interstitial H at the Σ5 (310)[001] symmetric tilt grain boundary in fluorite CoSi2, solute concentration per unit boundary area: 1.12 nm⁻² by RPBE (remark: not checked against measurements; a lower structure may exist) → segregation energy relative to the equivalent site in bulk CoSi2 (negative if bound), most stable site -0.70 eV